1. gas-phase ligand exchange SiCl4 + Al(N(CH3)2)3 → SiCl3N(CH3)2 + Al(N(CH3)2)2Cl: ωB97X-D3(BJ) reaction entropy ΔSr (298 K, 1 bar) 38.5 J/(mol K), ΔZPE_rxn 2.6 kJ mol⁻¹